Calculated properties

r2SCAN+rVV10 run on clean W(110) surface, reaction [C2H6N]* + HfCp2Me2 → Me* + [C2H6N]Hf(C5H5)2Me (HfCp2Me2 = bis(cyclopentadienyl)dimethylhafnium) at a full inhibitor layer of bis(dimethylamino)dimethylsilane (bound by SiMe2(NMe2)2 → SiC4H12N* + C2H6N*; 1.3 per nm²), in-plane cell area 1.48 nm² finished: transition-state Bader charge of the reacting W atom = 0.24 e, transition-state Bader charge of the reacting N atom = -1.15 e, transition-state Bader charge of the reacting Hf atom = 2.12 e, transition-state Bader charge of the reacting C atom = -0.48 e
r2SCAN+rVV10//rev-vdW-DF2 run on reaction Mo(PhEt)2(g) + 1/4 (CH3)3CNH2(g) → Mo(s) + 11/2 CH3CCH(g) + 1/4 CH3CN(g), PhEt: ethylbenzene (remark: this method missed its lab check, putting depositions too far uphill) finished: reaction energy (electronic) = 10.94 eV, reaction free energy at 200 °C with each gas at 1 bar = 6.21 eV, reaction free energy at 300 °C with each gas at 1 bar = 5.33 eV, reaction free energy at 400 °C with each gas at 1 bar = 4.46 eV
DFT-PBEsol run on 2×1-reconstructed (100) face of germanium with each row consisting of identically oriented OH–Ge–Ge–H dimers, band of the rock of CH3 bonded to C (the 2nd highest in wavenumber of 3 such; 3 modes per cell) at the reacting site after the step O-H* + Hf(NEtMe)4 → O-Hf(NEtMe)3* + HNEtMe, 1.3 nm² per periodic cell (remark: not checked against measurements; the product may have lower forms) finished: IR intensity per cell from the dynamic dipole normal to the surface = 13 km/mol
r2SCAN ΔSCF run on amorphous InGaZnO4 of low density (5.24 g/cm³), Ga atom (neighbours O at 1.81, 1.81, 1.85 and 1.94 Å; nearest metal Zn at 3.02 Å; 2.34 Å from the defect) at interstitial H (charge +1; as a hydroxyl; nearest metals Ga at 2.3 Å, Zn at 2.6 Å, In at 2.6 Å, Zn at 3.1 Å and Zn at 3.4 Å) (remark: not checked against measurements; a learned potential made the glass; without the cell's charged background, about 0.2 eV higher per unit of positive charge) finished: Ga 2p core-level binding energy shift relative to the Ga average in the defect-free film = -0.01 eV